At the HSE06+D3(BJ) level, orthorhombic copper(I) dicyanamide in No. 63 (remark: doubtful) shows a directionally averaged hole effective mass (harmonic mean) of 1.055 mₑ.
At the PBEsol level, monoclinic Cu2NaKRb2As2 in No. 6 shows a directionally averaged hole effective mass (harmonic mean) of 1.595 mₑ.
According to r2SCAN, monoclinic HfGeN2O in No. 9 (remark: doubtful) has a directionally averaged hole effective mass (harmonic mean) of 2.992 mₑ.
At the r2SCAN level, tetragonal Ba5Sb2OSe in No. 123 shows a directionally averaged hole effective mass (harmonic mean) of 0.285 mₑ.
At the TASK level, Mg3Nb2O8 in C2/m (remark: doubtful) shows a directionally averaged hole effective mass (harmonic mean) of 3.231 mₑ.
At the PBEsol level, wolframite-type MgWO4 in P2/c (+0.5% biaxial strain in the (001) plane) (remark: doubtful) shows a directionally averaged hole effective mass (harmonic mean) of 2.469 mₑ.
At the rVV10 level, triclinic C9H8BrNO in No. 2 shows a directionally averaged hole effective mass (harmonic mean) of 3.319 mₑ.
At the r2SCAN+D3(BJ) level, rhombohedral InBi3Se6 in No. 166 (ordered, space group R-3m, 17% unlike pairs) shows a directionally averaged hole effective mass (harmonic mean) of 0.467 mₑ and a total-energy difference E − E(ordered R3m) of 0.330 meV per atom.
At the r2SCAN level, rhombohedral Ge3Sn2S2Te3 in No. 160 (remark: doubtful: the gap is so narrow that the bands may be inverted) shows a directionally averaged hole effective mass (harmonic mean) of 0.446 mₑ.
According to r2SCAN-L, tetragonal SnMgCs2S4 in No. 121 has a directionally averaged hole effective mass (harmonic mean) of 0.946 mₑ.
At the PBEsol level, monoclinic AlIn6As2P5 in No. 8 shows a directionally averaged hole effective mass (harmonic mean) of 0.116 mₑ.
At the r2SCAN+D3(BJ) level, triclinic C16H4Cl4N4 in No. 2 (+0.5% equibiaxial strain in (010)) (remark: doubtful) shows a directionally averaged hole effective mass (harmonic mean) of 1.287 mₑ.
According to LDA, rhombohedral C3H12AlN in No. 160 (+2.4% equibiaxial strain in (11-20)) (remark: doubtful) has a directionally averaged hole effective mass (harmonic mean) of 3.317 mₑ.
At the PBEsol+D3(BJ) level, tetragonal boron antimonide in No. 136 ([110]–[001] shear strain: +2.4%) shows a directionally averaged hole effective mass (harmonic mean) of 0.297 mₑ, a strain energy of 2.419 meV per atom and a σ_shear of 1.750 GPa.
At the PBEsol level, trigonal Pb5Se4Te in No. 164 shows a directionally averaged hole effective mass (harmonic mean) of 0.626 mₑ and a total-energy difference E − E(ordered P3m1) of -3.884 meV per atom.
At the r2SCAN+SOC level, rhombohedral GdOH in No. 166 shows a directionally averaged hole effective mass (harmonic mean) of 0.852 mₑ, a highest spin moment of any atom of 6.690 μB and a magnitude of the largest atomic orbital magnetic moment of 0.007 μB.